{"compound": "CoNiB₂", "space_group": "Pmc2₁", "system": "(010) slab, 11.7 Å thick film", "method": "DFT (LDA)", "DOS within ~0.2 eV of EF [states/eV per atom]": 0.544}